interstitial Ti in organosilicate glass (SiCOH) with a CH3/Si ratio of 2/3, charge +2, Fermi level at mid-gap, mean over cells' lowest sites; PBEsol on r2SCAN geometries (remark: not checked against measurements; the glass is a bond-switching model); E_sol vs. bulk Ti: 2.62 eV; insertion energy relative to an isolated Ti atom: -3.20 eV
borosilicate glass (4 B : 15 Si) with a single Ir interstitial, charge 0, mean over cells' lowest sites; r2SCAN+rVV10 on r2SCAN geometries (remark: not checked against measurements; the glass is a bond-switching model); E_sol vs. bulk Ir: 4.96 eV; insertion energy relative to an isolated Ir atom: -2.62 eV
titanium diboride (P6/mmm, #191), Cl trapped at a vacancy of B, Cl next to 3 B and 6 Ti, including the vacancy's formation, Cl taken from HCl with release of H2, removed B referred to the pure element; r2SCAN+rVV10 on rescaled r2SCAN geometries (remark: not checked against measurements); energy of solution ΔE_sol (ZPE not included): 9.64 eV; solution energy including r2SCAN zero-point energy: 9.65 eV
MoSi2 (I4/mmm), Cl trapped at a vacancy of Mo, Cl next to 5 Si, including the vacancy's formation, Cl taken from HCl with release of H2, removed Mo referred to the pure element; r2SCAN+rVV10 on rescaled r2SCAN geometries (remark: not checked against measurements; vacancy energies converge slowly with the cell's size in this crystal); energy of solution ΔE_sol (ZPE not included): 7.26 eV; solution energy including r2SCAN zero-point energy: 7.26 eV